CoFeSi (No. 62) | PBEsol | modulus of rigidity (G): 116 GPa | elastic modulus: 300 GPa